With HSE06 hybrid DFT, we obtain for O-vacancy defect near the interface of an amorphous HfO2 film on amorphous InGaZn4O7 (d_int = 0.2 Å (in a-HfO2, from interface #1)) (remark: one site in one model; one charge is only metastable; the defect moves or rebonds away from this site; includes a wider rearrangement of the stack; a lower structure may be missing; this method missed its lab check) a transition level above valence band of amorphous InGaZn4O7 (+2/+1) of 5.34 eV.
Calculations on O-vacancy defect near the interface of an amorphous Al2O3 film on amorphous InGaZn4O7 (d_int = 2.2 Å (in a-InGaZn4O7, from interface #1)) with r2SCAN meta-GGA (remark: one site in one model; a metastable level in HSE06; the glass itself may hold the carrier; a lower structure may be missing; the same calculation in HSE06 missed its lab check) yield a transition level above valence band of amorphous InGaZn4O7 (+2/+1) of 1.25 eV.